Within r²SCAN+D4, GaSiTe (space group R-3m, no. 166) is found to have a ρ of 4.67 g/cm^3 and a decomposition energy ΔEd (compound minus competing phases) of 26 meV/atom.
RuGa15Bi8P8 (space group C2, no. 5) was studied in r²SCAN+rVV10, where its ρ equals 6.41 g/cm^3, its decomposition energy ΔEd (compound minus competing phases) equals 160 meV/atom, its atomisation energy per atom equals 3.30 eV/atom and its density of states at the Fermi level equals 0.17 per eV per atom.
Within r²SCAN+rVV10, Ba5In4Bi5 (space group P4nc) is found to have a ρ of 7.15 g/cm^3, a decomposition energy ΔEd (compound minus competing phases) of 9 meV/atom, an atomisation energy per atom of 3.31 eV/atom and a density of states at the Fermi level of 0.61 per eV per atom.
Gd2BiI2 (space group P-3m1, no. 164) was studied in r²SCAN+rVV10, where its ρ equals 7.17 g/cm^3, its decomposition energy ΔEd (compound minus competing phases) equals 15 meV/atom, its atomisation energy per atom equals 4.15 eV/atom and its density of states at the Fermi level equals 0.39 per eV per atom.
ZnWO4 (space group P2/c) was studied in DFT (r2SCAN), where its ρ equals 7.91 g/cm^3, its decomposition energy ΔEd (compound minus competing phases) equals -53 meV/atom and its atomisation energy per atom equals 5.61 eV/atom. In experiments on it, the density is 7.87 g/cm³.
Within r²SCAN+rVV10, KAg2AsSe4 (space group I222, no. 23) is found to have a ρ of 5.11 g/cm^3, a decomposition energy ΔEd (compound minus competing phases) of 15 meV/atom and an atomisation energy per atom of 3.03 eV/atom.
La2MgTe4 (space group I-42d, no. 122) was studied in r²SCAN+rVV10, where its ρ equals 6.14 g/cm^3, its decomposition energy ΔEd (compound minus competing phases) equals 87 meV/atom and its atomisation energy per atom equals 4.45 eV/atom.
Within DFT (r2SCAN), Cr2TaO6 (space group P42/mnm) is found to have a ρ of 6.81 g/cm^3, a decomposition energy ΔEd (compound minus competing phases) of 10 meV/atom, an atomisation energy per atom of 6.16 eV/atom and a density of states at the Fermi level of 0.22 per eV per atom.
Y3CoO6 (space group Cmc21) was studied in r²SCAN+rVV10, where its ρ equals 5.34 g/cm^3, its decomposition energy ΔEd (compound minus competing phases) equals 52 meV/atom and its atomisation energy per atom equals 6.76 eV/atom.
wurtzite-derived orthorhombic ZnSnN2 (space group Pna2_1, no. 33) was studied in DFT (r2SCAN), where its ρ equals 6.54 g/cm^3, its decomposition energy ΔEd (compound minus competing phases) equals -71 meV/atom and its atomisation energy per atom equals 3.67 eV/atom.
Fe5Ga3 (space group Cmmm, no. 65) was studied in DFT (r2SCAN), where its ρ equals 7.98 g/cm^3, its decomposition energy ΔEd (compound minus competing phases) equals 28 meV/atom, its atomisation energy per atom equals 4.07 eV/atom and its density of states at the Fermi level equals 0.36 per eV per atom.
Ho4Zr3O12 (space group P-1, no. 2) was studied in r²SCAN+rVV10, where its ρ equals 7.60 g/cm^3 and its decomposition energy ΔEd (compound minus competing phases) equals -38 meV/atom.
Within r²SCAN+rVV10, NiCd15Sn16As24P8 (space group P1, no. 1) is found to have a ρ of 5.48 g/cm^3, a decomposition energy ΔEd (compound minus competing phases) of 26 meV/atom, an atomisation energy per atom of 3.01 eV/atom and a density of states at the Fermi level of 0.00 per eV per atom.
Within r²SCAN+rVV10, Ag3SiTe4 (space group I-42m, no. 121) is found to have a ρ of 5.97 g/cm^3, a decomposition energy ΔEd (compound minus competing phases) of 29 meV/atom, an atomisation energy per atom of 3.07 eV/atom and a density of states at the Fermi level of 0.73 per eV per atom.
LaYSc2Te6 (space group P21/m) was studied in r²SCAN+rVV10, where its ρ equals 5.82 g/cm^3 and its atomisation energy per atom equals 4.81 eV/atom.
Within DFT (r2SCAN), Zr3GeO8 (space group I-42m, no. 121) (nonmagnetic calculation) is found to have a ρ of 5.96 g/cm^3 and an atomisation energy per atom of 6.89 eV/atom.
Within r²SCAN+rVV10, Er2HgS4 (space group Fd-3m, no. 227) is found to have a ρ of 6.39 g/cm^3 and a decomposition energy ΔEd (compound minus competing phases) of 10 meV/atom.
Within DFT (r2SCAN), Bi3InS6 (space group P21/m) is found to have a ρ of 5.79 g/cm^3, a decomposition energy ΔEd (compound minus competing phases) of 41 meV/atom and an atomisation energy per atom of 3.15 eV/atom.
Within DFT (r2SCAN), Ni2PdSi4 (space group R-3m, no. 166) is found to have a ρ of 5.88 g/cm^3, a decomposition energy ΔEd (compound minus competing phases) of 23 meV/atom, an atomisation energy per atom of 5.00 eV/atom and a density of states at the Fermi level of 0.24 per eV per atom.
BaSrSb3 (space group Pnna) was studied in r²SCAN+rVV10, where its ρ equals 5.65 g/cm^3, its decomposition energy ΔEd (compound minus competing phases) equals 38 meV/atom, its atomisation energy per atom equals 3.49 eV/atom and its density of states at the Fermi level equals 0.30 per eV per atom.
Co3Be5 (space group Im-3m) was studied in DFT (r2SCAN), where its ρ equals 5.54 g/cm^3, its decomposition energy ΔEd (compound minus competing phases) equals -2 meV/atom, its atomisation energy per atom equals 4.36 eV/atom and its density of states at the Fermi level equals 0.28 per eV per atom.
Within DFT (r2SCAN), SrZnB2O5 (space group C2, no. 5) is found to have a ρ of 3.97 g/cm^3, a decomposition energy ΔEd (compound minus competing phases) of 23 meV/atom and an atomisation energy per atom of 5.93 eV/atom.
MAX-phase V2GaN was studied in DFT (r2SCAN), where its ρ equals 6.60 g/cm^3, its decomposition energy ΔEd (compound minus competing phases) equals -6 meV/atom, its atomisation energy per atom equals 5.09 eV/atom and its density of states at the Fermi level equals 0.68 per eV per atom.
Within DFT (r2SCAN), Na3La2(BO3)3 (space group Amm2, no. 38) is found to have a ρ of 4.09 g/cm^3, a decomposition energy ΔEd (compound minus competing phases) of -2 meV/atom and an atomisation energy per atom of 6.11 eV/atom.